Compound & System & Functional & Remark & Portion of the band attributable to the stated motion [%] \\
\hline
H-passivated Si(100)-2×1 surface made up of H–Si–Si–H dimers & band of the bend of CH bonded to two C and Hf (mixed with the C-C stretch of CH bonded to two C and Hf; the highest in wavenumber of 6 such; 2 modes per cell) at the reacting site after the step Si-H* + HfCp(NMe2)3 → Si-Hf(C5H5)(NMe2)2* + HNMe2, 1.2 nm² cell & r²SCAN+rVV10 & the product may have lower forms & 46 \\
α-cristobalite SiO$_2$(101) slab bearing 4.9 NH$_2$ per square nanometer of surface & band of the rock of CH3 bonded to C (mixed with the rock of CH2 bonded to C and N; the 4th highest in wavenumber of 4 such; 2 modes per cell) at the reacting site after the step N-H* + Hf(NEtMe)4 → N-Hf(NEtMe)3* + HNEtMe, 1.6 nm² cell & r²SCAN+rVV10 & one of several forms of this termination; the product may have lower forms & 45 \\